DFT results

With r2SCAN+rVV10, we obtain for 2D NbOCl2 (monolayer, NbOI2 prototype) (at +4% strain along the metal-oxygen chain axis with the other axis held, in a form with no polar shift, on the polar form's lattice) (remark: not checked against measurements) an energy relative to the polar form of 368.57 meV per 8-atom cell. With r2SCAN+rVV10, we obtain for ML NbOI2 (NbOI2 structure) (unpolarized state clamped to the polar lattice, -2% equibiaxial strain) (remark: not checked against measurements; it has no polar well) an energy relative to the polar form of 0.0 meV per 8-atom cell. Calculations on 2D NbOBr2 (monolayer, NbOI2 prototype) (in a form with no polar shift, on its own relaxed lattice) with LDA (remark: not checked against measurements; it has no polar well) yield an energy relative to the polar form of 0.0 meV per 8-atom cell.